We ran GGA-PBEsol on a neutral Ti vacancy defect (Vac_{Ti}) (site 1 of 3) in ZrTi₃O₈ (space group P2, #3) (vs. pure elements, 24 atoms/cell) and found that its E_f is 15.74 eV. We ran GGA-PBE on a neutral Sn vacancy defect (Vac_{Sn}) (next to 2 Ge and 2 Si) in SnGe₃Si₃ (space group Imm2, #44) (vs. pure elements, 28 atoms/cell) and found that its E_f is 2.45 eV.